First-principles data

At the r²SCAN+U level, rhombohedral Y3VO6 in R-3 shows an other spins edge below the valence band top of 2.19 eV and an other spins edge above the conduction band bottom of 1.08 eV.